Simulation summary

Within LAK on r2SCAN geometries, an In atom (bonded to 5 O at 2.13 to 2.28 Å) in amorphous In-Zn-O with In:Zn = 2:1 (no defects, quench #6) (remark: such values missed their lab check, which had only other elements; a learned potential made the glass) is found to have a C_Q(¹¹⁵In) of 110 MHz.
An In atom (bonded to 6 O; 3.71 Å from the defect) at an O vacancy holding one H (charge +1; as H on metal; the missing O was bonded to 4 In; nearest metals In at 2.0 Å, In at 2.2 Å, In at 2.2 Å, In at 2.3 Å and Ga at 3.3 Å) in amorphous InGaZnO_x (In/Ga/Zn molar ratio 3/2/1) was studied in r2SCAN (remark: such values missed their lab check, which had only other elements; a learned potential made the glass), where its C_Q(¹¹⁵In) equals 260 MHz and its asymmetry parameter η of the electric field gradient tensor equals 0.14.
An In atom (bonded to 5 O; 2.63 Å from the defect) at interstitial H (charge +1; as a hydroxyl; nearest metals Zn at 2.3 Å, In at 2.4 Å, In at 2.4 Å, In at 2.6 Å and In at 3.7 Å) in amorphous In-Zn-O with In:Zn = 5:1 was studied in r2SCAN (remark: such values missed their lab check, which had only other elements; a learned potential made the glass), where its C_Q(¹¹⁵In) equals 173 MHz and its asymmetry parameter η of the electric field gradient tensor equals 0.11.
An In atom (bonded to 5 O at 2.07 to 2.34 Å) in amorphous In-Ga oxide (In:Ga = 2:1) (defect-free, quenched sample 6) was studied in r2SCAN with semicore states (remark: such values missed their lab check, which had only other elements; a learned potential made the glass), where its C_Q(¹¹⁵In) equals -135 MHz.
Within r2SCAN, an In atom (bonded to 6 O; 2.92 Å from the defect) at two interstitial H from a split H2 (charge 0; as one H on metal and a hydroxyl; the metals nearest to either H are In at 1.8 Å, In at 2.6 Å, In at 2.6 Å, In at 2.6 Å and In at 2.7 Å) in amorphous InGaZnO_x (In/Ga/Zn molar ratio 4/1/1) (remark: such values missed their lab check, which had only other elements; a learned potential made the glass) is found to have a C_Q(¹¹⁵In) of -182 MHz and an asymmetry parameter η of the electric field gradient tensor of 0.51.
An In atom (bonded to 4 O; 3.66 Å from the defect) at an O vacancy with one H 2.5 Å away (charge -1; as H on metal; the missing O was bonded to 1 In and 3 Zn; the metals nearest to the vacant site are In at 1.6 Å, Zn at 1.8 Å, Zn at 1.8 Å, Zn at 2.1 Å and In at 3.4 Å) in amorphous In-Zn-O with In:Zn = 1:2 was studied in HSE06 on r2SCAN geometries (remark: such values missed their lab check, which had only other elements; a learned potential made the glass; it may ionize in a larger cell; metals trap two of the electrons, and in HSE06 such forms are almost never as stable as charge +1), where its C_Q(¹¹⁵In) equals -278 MHz.
An In atom (bonded to 5 O; 3.51 Å from the defect) at an O vacancy holding one H (charge +1; as H on metal; the missing O was bonded to 3 In and 1 Ga; nearest metals Ga at 1.8 Å, In at 2.2 Å, In at 2.3 Å, In at 2.8 Å and Ga at 3.4 Å) in amorphous In-Ga oxide (In:Ga = 3:1) was studied in r2SCAN (remark: such values missed their lab check, which had only other elements; a learned potential made the glass), where its C_Q(¹¹⁵In) equals 173 MHz and its asymmetry parameter η of the electric field gradient tensor equals 0.61.